DFT results

| crystal | symmetry | system | method | remark | result |
|---|---|---|---|---|---|
| amorphous indium-gallium oxide (1:1 In:Ga) | - | O atom (bonded to 2 In and 1 Ga; 3.00 Å from the defect) at an O vacancy with one H 3.0 Å away (charge +1; as H on metal; the missing O was bonded to 2 In and 2 Ga; the metals nearest to the vacant site are In at 2.2 Å, Ga at 2.4 Å, Ga at 2.4 Å, In at 2.8 Å and Ga at 3.4 Å) | r²SCAN | not checked against measurements; a learned potential made the glass; without the cell's charged background, about 0.2 eV higher per unit of positive charge; with the core hole its sign may differ | initial-state O 1s binding-energy shift (relative to its element's mean in the defect-free film) -0.27 eV; initial-state O 1s binding-energy shift (relative to the same atom without the defect) 0.18 eV |
| missing C atom near the SiO2/4H-SiC(1-100) interface | - | in 4H-SiC at 0.2 Å from interface 1, a (1O, 3Si)-coordinated site | HSE | one site in one model; one charge is only metastable; the defect moves or rebonds away from this site; its rebonding leaves an atom further out short of a bond; not converged with the cell's size; this method missed its lab check | transition level above valence band of amorphous SiO2 (-1/-2) 5.90 eV; transition level below conduction band of amorphous SiO2 (-1/-2) 1.57 eV |
| β-Si3N4(0001) with 6.0 NH2 and 6.0 NH per nm² | - | band of the bend of NH bonded to two Si (the 4th highest in wavenumber of 4 such; one mode per cell) at the reacting site after the step N-H* + SiCl4 → N-SiCl3* + HCl, 1.5 nm² cell | GGA-PBEsol | not checked against measurements; the product may have lower forms | infrared intensity (per cell, field normal to the surface) 4.6 km/mol |
| hydroxylated hexagonal La2O3(0001), with 10.0 OH per nm² | - | Zr atom (in C9H24N3Zr; bonded to 3 N, and to 2 O of the surface) of the adsorbed product of the step O-H* + Zr(NEtMe)4 → O-Zr(NEtMe)3* + HNEtMe, coverage 0.83 per nm² | r2SCAN ΔSCF on r2SCAN+rVV10 geometries | not checked against measurements; one of several forms of this termination; the surface is metastable, as it has a lower form; the product may have lower forms; a little less sure, as it converged slowly; less sure for a transition metal in a compound | core-level Zr 3d5/2 binding-energy shift (relative to Zr bonded to 4 N in gaseous Zr(NEtMe)4) -1.12 eV; final-state (screening) part of the Zr 3d5/2 shift (relative to Zr bonded to 4 N in gaseous Zr(NEtMe)4) -0.64 eV |
| reaction IrCp(CO)2* → IrCp(CO)* + CO* on Ir(111) precovered with 1.2 (Cp) per nm² | - | periodic surface cell of 1.61 square nanometres | harmonic transition-state theory on RPBE//rev-vdW-DF2 | an adsorbate's ring lies on the surface, and has nearly left its metal; may be too fast, as any rise to the separated fragments isn't counted | log10 of the forward rate constant in s⁻¹ (200 °C) 8.6; log10 of the forward rate constant in s⁻¹ (300 °C) 9.4; log10 of the forward rate constant in s⁻¹ (400 °C) 9.9 |
| monoclinic zirconium(IV) oxide | - | C_O–Ca_Zr, -2 charge state, on the oxygen site with 3 zirconium neighbors between 2.05 and 2.16 Å | r²SCAN | such values missed their lab check, which had only other elements | initial-state Zr 3d binding-energy shift from the perfect crystal (one atom 2.3 Å from the defect's centre, the lower in value of 2 sorts there) -0.94 eV; initial-state Zr 3d binding-energy shift from the perfect crystal (one atom 2.3 Å from the defect's centre, the higher in value of 2 sorts there) -0.73 eV; initial-state Zr 3d binding-energy shift from the perfect crystal (one atom 3.7 Å from the defect's centre) -0.58 eV |
| bilayer of a-SiO2 on top of a-InGaZnO4 | - | added N atom (bonded to 1 Si at 1.74 Å, 1 Ga at 1.94 Å, 1 Zn at 2.00 Å and 1 In at 2.17 Å; at the interface) at an O vacancy with added N (charge -1; at the interface) in a stack | r2SCAN ΔSCF on HSE06 geometries | atoms' shifts narrowly missed their lab check; one small model of the interface; includes a wider rearrangement of the stack | core-level N 1s binding energy (from the valence band maximum of amorphous InGaZnO4, calibrated to one measured line) 395.04 eV |
| amorphous mixed oxide of indium, gallium and zinc in the atomic proportions 10:1:1 | - | O atom (bonded to 4 In; 2.96 Å from the defect) at interstitial H (charge +1; as a hydroxyl; nearest metals Zn at 2.5 Å, In at 2.8 Å, In at 2.9 Å, In at 2.9 Å and In at 3.0 Å) | HSE06 on r2SCAN geometries | such values missed their lab check; a learned potential made the glass | quadrupole coupling C_Q of ¹⁷O -2.59 MHz |
| H–Si(100)(2×1) with one Si–H bond per dimer atom | - | band of the bend of CH bonded to two C and Ru (the 5th highest in wavenumber of 5 such; one mode per cell) at the reacting site after the step Si-H* + Ru(EtCp)(dmpd) → Si-Ru(EtCp)* + Hdmpd (dmpd = 2,4-dimethylpentadienyl), slab model with a cell area of 1.2 nm² | rev-vdW-DF2 | the product may have lower forms | harmonic wavenumber 780 cm-1 |
| amorphous gallium-zinc oxide (1:2 Ga:Zn) | - | Zn atom (bonded to 4 O; 2.83 Å from the defect) at interstitial H (charge -1; as a hydroxyl; nearest metals Zn at 2.5 Å, Ga at 2.5 Å, Zn at 2.6 Å, Ga at 2.7 Å and Zn at 2.8 Å) | HSE06 on r2SCAN geometries | such values missed their lab check; a learned potential made the glass; it may ionize in a larger cell; metals trap two of the electrons, and in HSE06 such forms are almost never as stable as charge +1 | quadrupole coupling C_Q of ⁶⁷Zn 21.5 MHz |
| clean NiAl(110) surface with an adsorbed Pt_3 cluster | - | unreacted with the surface | r2SCAN+rVV10 | this method missed its lab check | energy of the heaped or upright form less the flat-lying form 2.14 eV |
| yttrium-doped Al0.67Sc0.33N, hexagonal BN-like polymorph with planarity enforced, 16.7% cation-site doping | - | ε_xx = ε_yy = +1% referred to the wurtzite phase's (0001) plane, one SQS realization, Al24Sc16Y8N48 | r²SCAN | not checked against measurements | energy relative to the wurtzite film 143.7 meV per formula unit |
| h-BN | P63/mmc | N on B's site next to interstitial H, at the measured lattice, charge -2, spin 1/2, about C1 symmetry, nucleus: N with 3 B at 1.43 to 1.47 Å, 3.06 Å from the atom with the most spin | r2SCAN on HSE06 geometries | in a test radical the isotropic part was over 25% off the all-electron value | isotropic ¹⁴N hyperfine coupling a 5.61 MHz; axial ¹⁴N hyperfine coupling b (A∥ = a + 2b) 0.90 MHz |
| 4H-SiC(0001) with one F on each top Si atom | - | etch step (*C)3SiF + F(g) → (*C)2SiF2 + *C• (F• breaking the Si-C back bond, from the Si side), in-plane supercell area: 0.98 nm2 | r2SCAN+rVV10 | not checked against measurements; on the hexagonally stacked one of this polytype's two terraces | adsorption energy before reaction (negative if bound) -0.08 eV; reaction energy (from the separated reactants to the product) -1.56 eV |
| single adsorbed nickel atom on (111)-oriented rhodium strained 1.5% in biaxial tension | - | - | RPBE | the same calculation in r2SCAN+rVV10 missed its lab check on metal adatoms | adsorption energy from the free atom (negative if bound) -3.220 eV |
| Mo(CH2CHCHCH2)3(a) → Mo(CH2CHCHCH2)2(a) + CH2CHCHCH2(a) on hydrogen-precovered molybdenum (110) at 11.4 H nm⁻² | - | periodic surface cell of 1.75 square nanometres | RPBE//rev-vdW-DF2 | the barrier may be far too high, as the path may not begin at the reactant's lowest pose | energy of the transition state relative to the gas-phase reactant 1.68 eV |
| ordered Hf0.5Zr0.5O2 | Pc, no. 7 | N_i, net spin moment: 1 μB for charge -2, 0 μB for charge -3 | HSE | one charge is never the lowest (negative U); the same atoms are lower as another defect; such barriers missed their lab check, and real ones can be far lower | classical capture barrier from the configuration-coordinate curves (electron capture at charge -2) 0.22 eV; Marcus capture barrier (electron capture at charge -2) 0.26 eV |
| bare monoclinic HfO2(-111) | - | reaction WCl5 → WCl4* + Cl* (dissociative adsorption), 1.31 nm² simulation cell | RPBE//r2SCAN+rVV10 | not checked against measurements | adsorption energy before reaction (negative if bound) -1.45 eV; reaction energy (from the separated reactants to the product) -1.33 eV; reaction energy (from the separated reactants to the product, at the best site found) -1.34 eV |
| gold (Au) | Fm-3m, no. 225 | Zn solute substituting for Au at the 60° dislocation with Burgers vector 1/2⟨110⟩, b = 1/2⟨110⟩, ξ ∥ ⟨110⟩, (111) glide plane, defect repeated periodically every 8.7 Å along the line | RPBE on PBEsol geometries | the same calculation in r2SCAN missed its lab check in other metals | binding energy to the dislocation (positive if they attract) 0.06 eV |
| hydroxylated α-Al2O3(0001), with 15.3 bridging OH per nm² | - | reaction O-H* + (O)2Ta(NMe2)3* → (O)3Ta(NMe2)2* + HNMe2 (later ligand exchange; following O-H* + Ta(NMe2)5 → O-Ta(NMe2)4* + HNMe2 and then O-H* + O-Ta(NMe2)4* → (O)2Ta(NMe2)3* + HNMe2; the grafted Ta is bonded to two O and one OH of the surface), 1.37 nm² cell | rev-vdW-DF2//r2SCAN+rVV10 | not checked against measurements | reaction energy (to the separated products) 1.88 eV; reaction energy (to the separated products, at the best site found) -0.18 eV; reaction energy (to the adsorbed products, before desorption) 0.35 eV; desorption energy of the gaseous product 1.54 eV |
| Pd | Fm3̄m | vacancy-trapped iodine, vacancies in equilibrium, under 1 bar of I2, if no compound forms | RPBE on rescaled r2SCAN geometries | not checked against measurements; run without spin, though r2SCAN would give the crystal moments | log10 of the solubility in I atoms per host atom (100 °C) -15.7; log10 of the solubility in I atoms per host atom (400 °C) -10.6; log10 of the solubility in I atoms per host atom (800 °C) -8.1 |
| zinc-blende gallium monophosphide | F-43m, no. 216 | Sn_P, charge +1, spin 1, about C3v symmetry, nucleus: P with 4 Ga at 2.34 to 2.36 Å, 3.9 Å from the atom with the most spin, mean of 3 alike | r2SCAN on HSE06 geometries | the ground state is unsure; the isotropic part lacks core polarization | isotropic ³¹P hyperfine coupling a 6.13 MHz; axial ³¹P hyperfine coupling b (A∥ = a + 2b) 3.62 MHz |
| TiSi2 | Cmcm | S migration by the interstitial mechanism, on the way S takes a site of Si and pushes that atom out, at the highest saddle for diffusion within the (010) plane, S next to 3 Si and 1 Ti, host Si displaced off the lattice sites | r²SCAN | - | Bader charge of S -1.74 e; Bader volume of S 17.2 Å³ |
| amorphous indium-zinc oxide (5:1 In:Zn) | - | In atom (bonded to 5 O at 2.08 to 2.24 Å), pristine structure from quench run 6 | HSE06 on r2SCAN geometries | such values missed their lab check, which had only other elements; a learned potential made the glass | quadrupole coupling C_Q of ¹¹⁵In 271 MHz |
| LaCl3(10-10) surface | - | reaction La* + 3 Cl* + PF3(g) → La vacancy + LaCl3(PF3)(g) at a top La atom (originally bonded to 8 Cl), in-plane supercell area: 1.96 nm2 | rev-vdW-DF2//r2SCAN+rVV10 | not checked against measurements | overall reaction energy per atom removed 4.11 eV |
| gas-phase dissociative ionization e⁻ + WHEt5 → WHEt4⁺ (rearranged) + C2H5 + 2 e⁻ | - | - | B2GP-PLYP-D3(BJ)//ωB97X-D3(BJ) | not checked against measurements; a ground state's spin is unsure | thermochemical threshold energy at 0 K 7.63 eV |
| product complex of the gas-phase ligand exchange Pt(CH3)2(cod) + SiCl4 → Pt(CH3)(cod)Cl + SiCl3CH3 | - | singlet; cod: 1,5-cyclooctadiene | ωB97X-D3(BJ) | - | Pt-C distance (bond that the reaction breaks) 4.47 Å; Pt-C Mayer bond order (bond that the reaction breaks) 0.00; Si-Cl distance (bond that the reaction breaks) 4.45 Å; Si-Cl Mayer bond order (bond that the reaction breaks) 0.00; Pt-Cl distance (bond that the reaction forms) 2.31 Å; Pt-Cl Mayer bond order (bond that the reaction forms) 0.74 |
| w-aluminium nitride | - | Cr_Al, net spin moment: 1 μB for charge +2, 2 μB for charge +1 | HISS | such values missed their lab check | emission width at 0 K (electron capture at charge +2) 0.66 eV |
| hexagonal gallium mononitride | - | Mn_Ga–O_N, charge +1, spin 2, about Cs symmetry, nucleus: Mn with 3 N at 1.93 to 1.94 Å and 1 O at 2.15 Å, part of the defect and with the most spin | DD-PBE0 on HSE06 geometries | - | net spin on the atom (in its Voronoi cell) 3.814 electrons |
| cobalt disilicide (CoSi2) | Fm-3m, no. 225 | vanadium incorporated on the Si sublattice | optB86b-vdW on r2SCAN geometries | not checked against measurements | solution energy (against bulk V and bulk Si) 0.07 eV |
| silanol-terminated SiO2(101) in the α-cristobalite structure, α_OH = 4.9 OH/nm² (single silanols only) | - | reaction O-SbI2* + H2O → O-SbI(OH)* + HI (co-reactant's ligand exchange; following O-H* + SbI3 → O-SbI2* + HI; the grafted Sb is bonded to one O of the surface), 1.63 nm² simulation cell | RPBE//r2SCAN+rVV10 | r2SCAN+rVV10 missed its lab check on barriers; a lower path may exist | activation barrier (from the adsorbed state) 1.08 eV; transition-state energy (relative to the separated reactants) 0.70 eV; reverse barrier (from the adsorbed products) 0.18 eV; overall barrier (largest rise from any state to a later one, desorption included) 1.08 eV |
| zinc telluride (ZnTe) | F-43m, no. 216 | Bi_Te | r2SCAN+rVV10 with HSE06 band edges | spin-orbit coupling matters here, and is left out; this method missed its lab check | transition level above valence band (+1/0) 0.21 eV; transition level below conduction band (+1/0) 2.11 eV; transition level above valence band (0/-1) 0.67 eV; transition level below conduction band (0/-1) 1.66 eV |